1. CoCu₃Sn₄ in #164: DFT-PBE (remark: doubtful: it includes the strain energy of another functional's geometry) formation energy -0.01 eV atom⁻¹
2. Hf4TiSnS12 in P-1, sheet, 1 layer: rev-vdW-DF2 formation energy -1.37 eV atom⁻¹
3. niobium disulphide in #194: PBE+D3(BJ) formation energy -1.18 eV atom⁻¹ [measured: NbS2 (phase not stated): formation enthalpy = -356 kJ/mol (298.15 K)]
4. HfW₃O₈ in #47: DFT-PBEsol formation energy -2.24 eV atom⁻¹